Computed values

Calculations on an orthorhombic NiPdSi₂(100) slab (space group Pmn2₁) (5.1 Å thick layer) with SevenNet-l3i5 (machine-learned potential) yield a surface energy per unit area of 1.42 J/m2. Calculations on a tetragonal AlNaSi(100) slab (space group P4/nmm) (8.1 Å thick layer) with MACE-MPA-0 (machine-learned potential) yield a surface energy per unit area of 0.67 J/m2.